crystal; symmetry; system; functional; remark; result
Sr2MgCd3; Cm; on the lattice of Sr2MgAl3; HSE06 hybrid DFT; -; electronic density of states near the Fermi level (within about 0.2 eV) 0.576 states/eV per atom
tin hafnium bromide Sn2HfBr8; C2/m; -; vdW-DF2; doubtful: it includes the strain energy of another functional's geometry; ΔH_f -1.40 eV per atom
Ti4CoCu intermetallic; P4/mmm; (110) plane strained biaxially by -1%; SCAN+rVV10; -; "electronic density of states near the Fermi level (within about 0.2 eV) 0.574 states/eV per atom; electron spin polarization in an energy window around E_F -1.78 %; highest spin magnetic moment among all atomic sites 1.122 Bohr magnetons"
Rh4Zn3As; I4/mmm; on the lattice of Rh4Zn3Sb; r2SCAN meta-GGA; -; calculated electronic band gap 0.00 eV
lanthanum gold zinc silicide LaAuZn2Si; Imm2; uniaxially strained by +1.2% along [100]; DFT (PBEsol); -; V/N 19.0 Å3/atom
CuAg4Zn4 intermetallic; I4/mmm; -; MACE-MPA-0 (machine-learned potential); -; ΔH_f -0.04 eV per atom
MgCrRh4Ga2; P4/mmm; -; SevenNet-l3i5 (machine-learned potential); -; "arithmetic mean of the Voigt and Reuss shear moduli 36.46 GPa; Young's modulus (Voigt–Reuss–Hill average) 102.0 GPa; Voigt-Reuss-Hill Poisson ratio ν_VRH 0.398; longitudinal wave velocity of the polycrystalline aggregate 4.838 km s⁻¹; S-wave velocity of the polycrystalline material 1.988 km s⁻¹; elastic-constant Debye temperature T_D 277.2 K"
AuLi4 intermetallic; I4/m; -; DFT (PBEsol); -; softest optical mode frequency at q = 0 (negative if unstable) 160.7 cm-1
copper mercury aluminum selenide CuHg2AlSe4; Cm; uniaxially strained by -1% along [001]; M06-HF; -; calculated electronic band gap 5.69 eV
C6H5FN2S2; P21/c; -; HSE06+D3; -; V/N 11.7 Å3/atom
zirconium aluminum nitride Zr3AlN; Cmcm; uniaxially strained by +1% along [010]; DFT-LDA; -; "electronic density of states near the Fermi level (within about 0.2 eV) 0.651 states/eV per atom; strain energy E_s 0.906 meV atom⁻¹; uniaxial tensile stress (negative in compression) 1.593 GPa"
nickelic oxide; Cmcm; -; SevenNet-0 (machine-learned potential); -; V/N 8.9 Å3/atom